DFT results

Calculations on Ca on Ga's site next to Si on Ga's site in wurtzite GaN [P63mc] (charge +1, spin 1/2, about C1 symmetry, nucleus: Ga with 4 N at 1.94 to 1.95 Å, 3.38 Å from the atom with the most spin) with DD-PBE0 on HSE06 geometries (remark: the isotropic part lacks core polarization) yield a Fermi contact term for ⁶⁹Ga of -12.7 MHz and a dipolar hyperfine coupling T(⁶⁹Ga) (A∥ = A_iso + 2T) of 0.53 MHz.